Calculated properties

grain boundary diffusion of Si in bcc W along the Σ3(112)[1-10] symmetric tilt boundary was studied in DFT (PBEsol) (remark: the same calculation in r2SCAN missed its lab check), where its E_m(Si_W–V_W) along [1-10] equals 1.99 eV and its E_m(Si_W–V_W) along [11-1] equals 1.91 eV.